With RPBE//r2SCAN+rVV10, we obtain for the reaction Ga* + 3 F* + 3 HNMe2(g) → Ga vacancy + Ga(NMe2)3(g) + 3 HF(g) at a top Ga atom (originally bonded to 5 F) on GaF3(01-12) at its fivefold site (2.01 nm² cell) (remark: r2SCAN+rVV10 missed its lab check on which materials etch) an overall reaction energy per atom removed of 4.17 eV. With HSE06-D3(BJ)//r2SCAN+rVV10, we obtain for the reaction Mn* + 2 Cl* + CH4(g) → Mn vacancy + MnCl(CH3)(g) + HCl(g) at a top Mn atom (originally bonded to 5 Cl) on MnCl<sub>2</sub> (10-14) surface (lateral cell area of 1.58 nm²) (remark: r2SCAN+rVV10 missed its lab check on which materials etch) an overall reaction energy per atom removed of 5.05 eV. Calculations on the reaction Hf* + 4 F* + 2 SiI4(g) → Hf vacancy + HfF2I2(g) + 2 SiFI3(g) at a top Hf atom (originally bonded to 6 F) on HfF4(100) (1.52 nm² cell) with RPBE//r2SCAN+rVV10 (remark: r2SCAN+rVV10 missed its lab check on which materials etch) yield an overall reaction energy per atom removed of 0.56 eV. With HSE06-D3(BJ)//r2SCAN+rVV10, we obtain for the reaction Ga* + 3 F* + 3 H2(g) → Ga vacancy + GaH3(g) + 3 HF(g) at a top Ga atom (originally bonded to 3 F and 2 O) on β-Ga<sub>2</sub>O<sub>3</sub>(010) slab with a fluorinated surface holding 11.6 F per nm² (lateral cell area of 1.37 nm²) (remark: r2SCAN+rVV10 missed its lab check on which materials etch; the surface is metastable, as it has a lower form) an overall reaction energy per atom removed of 5.87 eV. Calculations on the reaction La* + 3 Hacac(g) → La vacancy holding 3 H + La(acac)3(g) at a top La atom (originally bonded to 6 O) on clean (0001)-oriented surface of La<sub>2</sub>O<sub>3</sub> in the hexagonal phase (lateral cell area of 1.20 nm²) with ωB97M-V//r2SCAN+rVV10 (remark: r2SCAN+rVV10 missed its lab check on which materials etch) yield an overall reaction energy per atom removed of -2.03 eV. With HSE06-D3(BJ)//r2SCAN+rVV10, we obtain for the reaction Hf* + 4 F* + CH3OH(g) → Hf vacancy + HfF3(OCH3)(g) + HF(g) at a top Hf atom (originally bonded to already come out onto the surface, 6.3 Å from its site, and has 6 F) on fluorinated monoclinic HfO2(-111), with 18.3 F per nm² (in a rebuilt form of the surface, 1.31 nm² cell) (remark: r2SCAN+rVV10 missed its lab check on which materials etch; the surface has many rebuilt forms, and lower ones may exist; the surface is metastable, as it has a lower form) an overall reaction energy per atom removed of 2.96 eV. Calculations on the etch reaction YF3(s) + 3 HNMe2(g) → Y(NMe2)3(g) + 3 HF(g) of bulk YF3 (Pnma) with ωB97M-V//r2SCAN+rVV10 (remark: only r2SCAN+rVV10 has a lab check's verdict) yield an overall reaction energy per atom removed of 9.25 eV. With r2SCAN+rVV10, we obtain for the etch reaction ZrF4(s) + HCl(g) → ZrF3Cl(g) + HF(g) of bulk ZrF<sub>4</sub> crystal (C2/c) an overall reaction energy per atom removed of 2.79 eV. Calculations on the reaction Mg* + 2 F* + HCl(g) → Mg vacancy + MgFCl(g) + HF(g) at a top Mg atom (originally bonded to 5 F) on MgF<sub>2</sub> (110) surface (lateral cell area of 1.58 nm²) with r2SCAN+rVV10 (remark: this method missed its lab check on which materials etch) yield an overall reaction energy per atom removed of 6.00 eV. With RPBE//r2SCAN+rVV10, we obtain for the etch reaction HfF4(s) + TMEDA(g) → HfF4(TMEDA)(g) (TMEDA = tetramethylethylenediamine) of bulk HfF<sub>4</sub> crystal (C2/c) (remark: only r2SCAN+rVV10 has a lab check's verdict) an overall reaction energy per atom removed of -0.51 eV. Calculations on the reaction Al* + 3 F* + CH4(g) → Al vacancy + AlF2(CH3)(g) + HF(g) at a top Al atom (originally bonded to 5 F) on a-AlF<sub>3</sub> (lateral cell area of 1.39 nm²) with r2SCAN+rVV10 (remark: this method missed its lab check on which materials etch; one site of one small amorphous model) yield an overall reaction energy per atom removed of 6.16 eV. With rev-vdW-DF2//r2SCAN+rVV10, we obtain for the reaction Li* + F* + 2 NH3(g) → Li vacancy + LiF(NH3)2(g) at a top Li atom (originally bonded to 5 F) on LiF(100) (1.18 nm² cell) (remark: not checked against measurements) an overall reaction energy per atom removed of 2.24 eV. Calculations on the reaction In* + 3 CH3SH(g) → In vacancy holding 3 H + In(SCH3)3(g) at a top In atom (originally bonded to 5 O) on bare bixbyite In2O3(111) (1.78 nm² cell) with rev-vdW-DF2//r2SCAN+rVV10 (remark: r2SCAN+rVV10 missed its lab check on which materials etch) yield an overall reaction energy per atom removed of -0.53 eV. With RPBE//r2SCAN+rVV10, we obtain for the etch reaction SnF4(s) + 2 Hacac(g) → SnF2(acac)2(g) + 2 HF(g) of bulk SnF4 (I4/mmm) (remark: only r2SCAN+rVV10 has a lab check's verdict) an overall reaction energy per atom removed of 0.04 eV. With HSE06-D3(BJ)//r2SCAN+rVV10, we obtain for the reaction Zn* + 2 HCl(g) + THF(g) → Zn vacancy holding 2 H + ZnCl2(THF)(g) at a top Zn atom (originally bonded to 3 O) on bare wurtzite ZnO(10-10) (1.34 nm² cell) (remark: not checked against measurements) an overall reaction energy per atom removed of -1.96 eV. With r2SCAN+rVV10, we obtain for the reaction Al* + 3 HCl(g) + TMEDA(g) → Al vacancy holding 3 H + AlCl3(TMEDA)(g) (TMEDA = tetramethylethylenediamine) at a top Al atom (originally bonded to 3 O) on bare amorphous Al2O3 (1.11 nm² cell) (remark: not checked against measurements; one patch of a glass that a learned potential made) an overall reaction energy per atom removed of -4.01 eV. Calculations on the reaction Hf* + 4 F* + Hhfac(g) → Hf vacancy + HfF3(hfac)(g) + HF(g) at a top Hf atom (originally bonded to 6 F) on a-HfOF<sub>2</sub> (lateral cell area of 1.39 nm²) with HSE06-D3(BJ)//r2SCAN+rVV10 (remark: r2SCAN+rVV10 missed its lab check on which materials etch; one site of one small amorphous model) yield an overall reaction energy per atom removed of 2.43 eV. With r2SCAN+rVV10, we obtain for the etch reaction CuCl2(s) + 2 Hdmae(g) → Cu(dmae)2(g) + 2 HCl(g) (dmae = 2-dimethylaminoethoxide) of bulk CuCl2 (C2/m) an overall reaction energy per atom removed of 1.89 eV. Calculations on the reaction La* + 3 F* + HCl(g) → La vacancy + LaF2Cl(g) + HF(g) at a top La atom (originally bonded to 9 F) on LaF3(0001) (1.33 nm² cell) with HSE06-D3(BJ)//r2SCAN+rVV10 (remark: r2SCAN+rVV10 missed its lab check on which materials etch) yield an overall reaction energy per atom removed of 5.81 eV. With RPBE//r2SCAN+rVV10, we obtain for the reaction Y* + 3 HCl(g) + PMe3(g) → Y vacancy holding 3 H + YCl3(PMe3)(g) at a top Y atom (originally bonded to 5 O) on clean Y<sub>2</sub>O<sub>3</sub>(111) surface of the bixbyite phase (lateral cell area of 1.94 nm²) (remark: not checked against measurements) an overall reaction energy per atom removed of -1.79 eV. With RPBE//r2SCAN+rVV10, we obtain for the reaction Al* + 3 F* + Hacac(g) → Al vacancy + AlF2(acac)(g) + HF(g) at a top Al atom (originally bonded to 4 F and 2 O) on a-AlOF (surface: rebuilt, cell area: 1.39 nm²) (remark: r2SCAN+rVV10 missed its lab check on which materials etch; one site of one small amorphous model) an overall reaction energy per atom removed of 2.15 eV. With ωB97M-V//r2SCAN+rVV10, we obtain for the reaction Co* + 2 Cl* + 2 PEt3(g) → Co vacancy + CoCl2(PEt3)2(g) at a top Co atom (originally bonded to 5 Cl) on CoCl<sub>2</sub> (10-14) surface (lateral cell area of 1.49 nm²) (remark: not checked against measurements; another spin state is close in energy) an overall reaction energy per atom removed of 0.27 eV. Calculations on the reaction Sn* + 4 F* + 2 Hacac(g) → Sn vacancy + SnF2(acac)2(g) + 2 HF(g) at a top Sn atom (originally bonded to 5 O and 1 F) on fluorinated (110)-oriented rutile SnO<sub>2</sub> with a surface fluorine concentration of 9.3 atoms nm⁻² (lateral cell area of 1.29 nm²) with r2SCAN+rVV10 (remark: this method missed its lab check on which materials etch; sensitive to the slab's thickness) yield an overall reaction energy per atom removed of 4.91 eV. Calculations on the reaction Zn* + 2 Cl* + CO(g) → Zn vacancy + ZnCl2(CO)(g) at a top Zn atom (originally bonded to 4 Cl) on δ-ZnCl2(100) (1.82 nm² cell) with ωB97M-V//r2SCAN+rVV10 (remark: not checked against measurements) yield an overall reaction energy per atom removed of 2.37 eV.